Calculated properties

[r2SCAN+rVV10] orthorhombic Y2Te in #62: worst-axis ρ0λ = 42.7 ×10⁻¹⁶ Ω m², transport spin polarisation = -13 %
[r²SCAN] Ni6AlGe in P4/mmm: unscreened intraband plasma energy = 4.50 eV, minimum Drude plasma frequency over polarization directions = 3.75 eV, lowest plasmon energy = 18.67 eV, LSPR quality factor −ε′/ε″ (λ = 633 nm) = 0.50, solar absorptance αs (opaque) = 36 %, visible light transmittance of a 10 nm film = 27 %
[r2SCAN+U] ScVSbO6 in C2/c: NN V–O separation = 1.89 angstrom, NN Sb–O separation = 1.96 angstrom, NN Sc–O separation = 2.12 angstrom
[r²SCAN] tetragonal Y3Cu2CmO8 in #99: Cu-projected spin moment magnitude from a calculation with spin-orbit coupling = 0.45 Bohr magnetons, Cm-site μ_spin magnitude (incl. SO coupling) = 6.09 Bohr magnetons
[r²SCAN] tetragonal Y2Zn3Ga4Al in #115: incompressibility = 86 GPa
[r²SCAN] monoclinic Hf4Ir3Pd in #6: worst-axis ρ0λ = 18.1 ×10⁻¹⁶ Ω m²
[HSE06] tetragonal Ca2CuFeO3Se in #129: calculated minimum direct band gap = 2.19 eV
[r²SCAN] orthorhombic Li8P2Se in #71: P-site Vzz = -1.41 ×10²¹ V/m², quadrupole asymmetry parameter for phosphorus = 0.65, Se-site Vzz = 4.27 ×10²¹ V/m², quadrupole asymmetry parameter for selenium = 0.85
[r2SCAN+rVV10] orthorhombic Ba2OS in #31: ΔHf = -2.56 eV atom⁻¹
[r²SCAN] monoclinic Ba2Sr3CaMg2Si4O16 in #6: average partial charge on barium by Bader partitioning = 1.62 e, average partial charge on strontium by Bader partitioning = 1.62 e, average partial charge on calcium by Bader partitioning = 1.64 e, average partial charge on magnesium by Bader partitioning = 1.77 e, average partial charge on silicon by Bader partitioning = 3.30 e, average partial charge on oxygen by Bader partitioning = -1.65 e
[r2SCAN+rVV10] BaYAuTeSe2 in Cmcm: Ba-site Vzz = 2.55 ×10²¹ V/m², quadrupole asymmetry parameter for barium = 0.65, magnitude of CQ(Ba) = 14.5 MHz, Ba NQR frequency ν_NQR (highest line) = 7.77 MHz, Y-site Vzz = 3.04 ×10²¹ V/m², quadrupole asymmetry parameter for yttrium = 0.04
[r2SCAN+rVV10] triclinic C4H5O3F3 in #2: incompressibility = 14 GPa
[r²SCAN] hexagonal Pd2HfAl in #194: cell volume per atom = 16.8 Å³/atom
[r2SCAN+rVV10 shifted to the HSE06 gap] Rb2PtTeS in Imm2: calculated energy difference ΔE (absorption onset minus band gap) = 0.71 eV, absorption threshold for vertical transitions at α = 10 μm⁻¹ = 2.92 eV, optical absorption coefficient for vertical transitions at a wavelength of 589 nm = 0.00 per μm, ideal solar cell efficiency for a 0.5 μm thick absorber with direct absorption only = 6.1 %
[r2SCAN+U] monoclinic KCuPO4·H2O in #14: magnitude of CQ(Cu) = 57.1 MHz, Cu NQR frequency ν_NQR (highest line) = 29.0 MHz, P-site Vzz = -3.07 ×10²¹ V/m², quadrupole asymmetry parameter for phosphorus = 0.91
[r²SCAN] cubic LiYAuAl in #216: density-of-states mass of conduction electrons = 1.8 m_e, Nc at 300 K = 6.3e+19 cm^-3, energy difference between the first and second conduction bands = 2.08 eV, effective mass (holes) = 0.34 m_e, hole density-of-states effective mass = 1.9 m_e, valence-band effective DOS at 300 K = 6.4e+19 cm^-3